{"formula": "PdGeO2", "sg": "R-3m", "case": "under biaxial strain of +1.2% in the (0001) plane", "xc": "vdW-DF-cx", "D(E) averaged from about 0.2 eV below to about 0.2 eV above E_F [states/eV per atom]": 0.601, "⟨v_F⟩ [10⁵ m/s]": 2.606}
{"formula": "BiSbSeTe2", "sg": "Cm", "case": "under biaxial strain of +1% in the (001) plane", "xc": "PBE+D3(BJ)", "mean atomic volume [Å³ per atom]": 31.1}
{"formula": "AgCuCl2", "sg": "R-3m", "xc": "DFT-PBEsol", "remark": "without LO-TO splitting", "highest-frequency Γ mode without LO–TO splitting [cm⁻¹]": 218}
{"formula": "RbNaO", "sg": "P4/nmm", "case": "at 3 GPa", "xc": "DFT-PBEsol", "mean atomic volume [Å³ per atom]": 19.6}
{"formula": "δ-WN", "xc": "DFT-PBEsol", "remark": "without LO-TO splitting", "highest-frequency Γ mode without LO–TO splitting [cm⁻¹]": 481}
{"formula": "GaInSiGeO7", "sg": "P1", "xc": "B3LYP", "calculated smallest direct gap [eV]": 4.617}
{"formula": "VAlO3", "sg": "R32", "case": "under biaxial strain of +1.5% in the (0001) plane", "xc": "SCAN", "remark": "doubtful: the average over energy may be far from the value at the Fermi level itself, and can even change the other way", "D(E) averaged from about 0.2 eV below to about 0.2 eV above E_F [states/eV per atom]": 0.510}
{"formula": "Sr2ZrPbO6", "sg": "P4/mmm", "case": "in the Ba2ZrPbO6 lattice", "xc": "MACE-MPA-0+D3(BJ) (machine-learned potential)", "lowest q = 0 optical phonon frequency ν_opt (minus sign if imaginary) [cm⁻¹]": -172.0}
{"formula": "ZnGeO3", "sg": "R-3", "case": "in the ZnSnO3 lattice", "xc": "DFT-PBEsol", "calculated smallest direct gap [eV]": 0.816}
{"formula": "HfGeO4", "sg": "Cmmm", "xc": "BLYP", "remark": "without LO-TO splitting", "highest-frequency Γ mode without LO–TO splitting [cm⁻¹]": 757}
{"formula": "B20 CoSi", "case": "+1% uniaxial strain parallel to [001]", "xc": "DFT-PBEsol", "mean atomic volume [Å³ per atom]": 10.7}
{"formula": "BaPbZr2O6", "sg": "Pmm2", "case": "+1% uniaxial strain parallel to [001]", "xc": "DFT-PBEsol", "hole conductivity effective mass (directional harmonic mean) [m_0]": 0.714, "energy difference ΔE with respect to the unstrained lattice [meV atom⁻¹]": 0.786, "applied uniaxial stress (σ > 0 for tension) [GPa]": 1.854}
{"formula": "Ca3Y3Sn2", "sg": "Pmmm", "xc": "DFT-PBEsol", "mean atomic volume [Å³ per atom]": 28.4}
{"formula": "TaSiCSn", "sg": "P3m1", "xc": "DFT (LDA)", "remark": "doubtful: it includes the strain energy of another functional's geometry", "formation energy per atom [eV per atom]": 0.59}
{"formula": "WCuAl10", "sg": "R-3", "xc": "EAM (force field)", "elastic stiffness c44 [GPa]": 21.59, "Poisson's ratio from the Hill-averaged bulk and shear moduli": 0.359, "longitudinal sound speed in the polycrystalline material [km/s]": 5.379, "aggregate shear-wave velocity V_S [km/s]": 2.525, "Debye temperature derived from elastic moduli [K]": 332.7}
{"formula": "SbGa3PAs3", "sg": "Pm", "xc": "DFT-PBEsol", "mean atomic volume [Å³ per atom]": 22.7}
{"formula": "GeBiSb3S7", "sg": "P3m1", "xc": "rev-vdW-DF2", "hole conductivity effective mass (directional harmonic mean) [m_0]": 0.372}
{"formula": "CoPtMnNi", "sg": "P4mm", "xc": "DFT-PBE", "mean atomic volume [Å³ per atom]": 12.6}
{"formula": "EuRu2GaAs", "sg": "I4mm", "xc": "DFT-PBE", "largest local spin magnetic moment μ_spin [μ_B]": 6.474}
{"formula": "Ag12Sn3Sb", "sg": "Pmm2", "xc": "DFT-PBEsol", "D(E) averaged from about 0.4 eV below to about 0.4 eV above E_F [states/eV per atom]": 0.242}
{"formula": "IrCu3", "sg": "Pmm2", "xc": "BLYP", "formation energy per atom [eV per atom]": 0.07}
{"formula": "Sn4GeSi7", "sg": "Cm", "case": "-2% uniaxial strain along [010]", "xc": "r2SCAN+rVV10", "D(E) averaged from about 0.4 eV below to about 0.4 eV above E_F [states/eV per atom]": 0.133}
{"formula": "Si2C3", "sg": "I-4m2", "case": "-1.2% uniaxial strain parallel to [001]", "xc": "DFT (LDA)", "energy difference ΔE with respect to the unstrained lattice [meV atom⁻¹]": 1.839, "applied uniaxial stress (σ > 0 for tension) [GPa]": -5.332}
{"formula": "ordered MoTiS3.5Se0.5", "sg": "P3m1", "xc": "PBE+D3(BJ)", "mass density [g cm⁻³]": 4.528, "average nearest-neighbor distance [Å]": 2.419, "cell parameter a [Å]": 3.233, "average distance from the Ti site to its 6 nearest neighbors [Å]": 2.435}